DFT results

formula; system; method; remark; result
otherwise clean Ge(001)-2×1; reaction H* + Cl* → HCl(g) (recombinative desorption) at the two atoms of one dimer (Ge-H and Sn-Cl), 2.56 nm² cell; r2SCAN+rVV10; the reference surface relaxed to a lower form; "d(H–Cl) at the TS (bond formed) 1.49 Å; d(Ge–H) at the TS (bond cleaved) 1.96 Å; d(Sn–Cl) at the TS (bond cleaved) 2.75 Å; lower bound on the imaginary frequency of the transition state 287 cm⁻¹"
a-SiO₂ (4.1 OH/nm²); "C atom (in a molecule with no bond to the surface; bonded to 3 H and C) of intact adsorbed SiMe3(OEt), coverage 0.69 per nm²"; HSE06 ΔSCF on r2SCAN+rVV10 geometries; "its lab check passed, but had no case like this; one small patch, and a learned potential made the glass; the surface is metastable, as it has a lower form"; carbon 1s ionisation energy referred to the adsorbate-free surface's vacuum level after calibration against a single measured line 290.31 eV